DFT results

Ca4(CN2)N2 [Pnma]
functional: r²SCAN
static relative permittivity: 14.8

copper nickel oxide (CuNi2O4) [Fd-3m, No. 227]
functional: r²SCAN
E_f: -1.00 eV atom⁻¹

lanthanum gadolinium oxide (La5Gd3O12) [P1, No. 1]
functional: r2SCAN and HSE06
high-frequency relative permittivity: 3.74
ε_ionic: 12.7
refractive index: 1.93
birefringence Δn: 0.003
reflectivity below the band gap: 0.101
electronic part of the polarisability (αel): 39.6 Å³ per formula unit

Cu3VTeS3 [R3m, No. 160], at 300 K
functional: r²SCAN
phonon thermal conductivity along the a axis: 7.7 W m-1 K-1
LTC along the b-axis: 7.7 W m-1 K-1
lattice part of the thermal conductivity along c: 8.2 W m-1 K-1

In7RhGeO8 [F-43m], electrons
functional: r2SCAN with spin–orbit coupling
maximum S²σ/τ at 300 K: 1.7 ×10¹⁰ W/(m K² s)
maximum S²σ/τ at 600 K: 4.5 ×10¹⁰ W/(m K² s)
maximum S²σ/τ at 900 K: 8.1 ×10¹⁰ W/(m K² s)

Li2TeO4 [P4122], at 300 K
functional: r²SCAN
frequency at 50% cumulative lattice thermal conductivity: 52 cm^-1
frequency at 90% cumulative lattice thermal conductivity: 109 cm^-1

TiSnO4 [I-4m2], holes
functional: r2SCAN with spin–orbit coupling
Seebeck coefficient (1e+18 cm⁻³ doping, 600 K): 816 μV K⁻¹
Seebeck coefficient (1e+19 cm⁻³ doping, 600 K): 618 μV K⁻¹
Seebeck coefficient (1e+20 cm⁻³ doping, 600 K): 420 μV K⁻¹
Seebeck coefficient (1e+21 cm⁻³ doping, 600 K): 222 μV K⁻¹

BaRhSbO6 [P312, No. 149], at 600 K
functional: r²SCAN
κL along a in a single 100 nm grain: 2.6 W m-1 K-1
phonon thermal conductivity in the b direction inside one 100 nm grain: 2.6 W m-1 K-1
lattice contribution to the thermal conductivity along c within one grain of size 100 nm: 1.2 W m-1 K-1

CaSnI4 [C2/m]
functional: r2SCAN+rVV10
mean on-site interatomic force constant (IFC) for Ca: 68 N/m
mean on-site interatomic force constant (IFC) for Sn: 54 N/m
mean on-site interatomic force constant (IFC) for I: 43 N/m

Ba3W2O9 [R-3c]
functional: r²SCAN
high-frequency relative permittivity: 3.91
ε_ionic: 13.6
refractive index: 1.98
birefringence Δn: 0.027
reflectivity below the band gap: 0.108
electronic part of the polarisability (αel): 24.5 Å³ per formula unit

protactinium pentachloride [C2/c, No. 15], free carriers (electrons)
functional: HSE06 with spin–orbit coupling
remark: The electrons are so heavy that they may hop rather than move in bands, which the calculation assumes
Seebeck coefficient (1e+18 cm⁻³ doping, 900 K): -839 μV K⁻¹
Seebeck coefficient (1e+19 cm⁻³ doping, 900 K): -641 μV K⁻¹
Seebeck coefficient (1e+20 cm⁻³ doping, 900 K): -442 μV K⁻¹
Seebeck coefficient (1e+21 cm⁻³ doping, 900 K): -240 μV K⁻¹

monazite-type bismuth(III) arsenate
functional: r²SCAN
conduction-band Fröhlich electron–phonon coupling constant: 2.98
electron polaron binding energy Ep: 138 meV
electron polaron mass: 1.3 m_e
αh: 5.88
average LO phonon energy: 45 meV

Ba3Te2Se [P-3m1, No. 164]
functional: r2SCAN+rVV10
phonon cutoff frequency: 155 cm^-1
highest zone-center longitudinal optical phonon frequency: 155 cm^-1
average phonon wavenumber: 87 cm^-1
Debye temperature from the mean lattice vibrational frequency: 167 K
largest gap in the phonon spectrum: 0 cm^-1
vibrational zero-point energy: 16.2 meV/atom

barium bismuth molybdenum oxide (BaBi2Mo4O16) [C2/c, No. 15], at 300 K
functional: r²SCAN
lattice component of thermal conductivity (κl): 1.1 W m-1 K-1
lattice contribution to thermal conductivity in the isotopically pure limit: 1.1 W m-1 K-1
lattice thermal conductivity at a grain size of 100 nm: 1.0 W m-1 K-1
lattice thermal diffusivity: 0.51 mm²/s
volumetric heat capacity at constant volume: 2.18 MJ/(m³ K)
Cv-weighted anharmonic phonon linewidth as % of frequency: 4.4

Cd2OS [Cm, No. 8], free carriers (electrons)
functional: r2SCAN with spin–orbit coupling
remark: The undoped crystal's own electrons and holes change the coefficient by 10 μV/K or more up to 10¹⁸ per cm³ at 900 K, and the second set's often at heavier doping and lower temperature too. Those values hang on the gap, and on giving electrons and holes the same relaxation time. r2SCAN usually makes a gap too narrow. HSE06 gives these bands a gap of 1.19 eV
Seebeck coefficient (1e+18 cm⁻³ doping, 300 K): -220 μV K⁻¹
Seebeck coefficient (1e+19 cm⁻³ doping, 300 K): -77 μV K⁻¹
Seebeck coefficient (1e+20 cm⁻³ doping, 300 K): -24 μV K⁻¹

barium lanthanum cobalt sulfide (BaLa2CoS5) [I4/mcm, No. 140], at 600 K
functional: r²SCAN
lattice component of thermal conductivity (κl): 0.86 W m-1 K-1
lattice contribution to thermal conductivity in the isotopically pure limit: 0.86 W m-1 K-1
lattice thermal conductivity at a grain size of 100 nm: 0.76 W m-1 K-1
lattice thermal diffusivity: 0.51 mm²/s
volumetric heat capacity at constant volume: 1.69 MJ/(m³ K)
Cv-weighted anharmonic phonon linewidth as % of frequency: 6.9

rhenium nitride (Re3N) [P-6m2, No. 187]
functional: r²SCAN
phonon cutoff energy: 77 meV

RbCa2Nb3O10 [P4/mmm], electrons
functional: r2SCAN with spin–orbit coupling
Seebeck coefficient (1e+18 cm⁻³ doping, 900 K): -605 μV K⁻¹
Seebeck coefficient (1e+19 cm⁻³ doping, 900 K): -408 μV K⁻¹
Seebeck coefficient (1e+20 cm⁻³ doping, 900 K): -220 μV K⁻¹
Seebeck coefficient (1e+21 cm⁻³ doping, 900 K): -63 μV K⁻¹

Ba3Al2P4 [Pnma]
functional: r2SCAN and r2SCAN+rVV10
static relative permittivity: 17.6

barium iron titanium oxide (Ba3Fe2TiO9) [P63mc, No. 186], at 300 K
functional: r2SCAN+U
κL along a in a single 100 nm grain: 2.5 W m-1 K-1
phonon thermal conductivity in the b direction inside one 100 nm grain: 2.5 W m-1 K-1
lattice contribution to the thermal conductivity along c within one grain of size 100 nm: 2.7 W m-1 K-1

zirconium vanadium oxide (ZrVO4) [P2/c, No. 13], at 300 K
functional: r2SCAN+U
κL along a in a single 100 nm grain: 6.4 W m-1 K-1
phonon thermal conductivity in the b direction inside one 100 nm grain: 4.7 W m-1 K-1
lattice contribution to the thermal conductivity along c within one grain of size 100 nm: 7.4 W m-1 K-1

Ba2P7I [P21/m, No. 11]
functional: r2SCAN and r2SCAN+rVV10
wavenumber of the highest-lying longitudinal polar phonon: 472 cm^-1

manganese gallium chloride (MnGa2Cl8) [Pc, No. 7]
functional: r2SCAN+U+rVV10
ΔE_hull: 0.0 meV/atom
crystallographic density Dx: 2.83 g/cc

DyCl3 [Cmcm]
functional: r2SCAN+rVV10 and r2SCAN
conduction-band Fröhlich electron–phonon coupling constant: 3.45
electron polaron binding energy Ep: 105 meV
electron polaron mass: 2.4 m_e
αh: 3.94
hole polaron stabilization energy: 124 meV
average LO phonon energy: 29 meV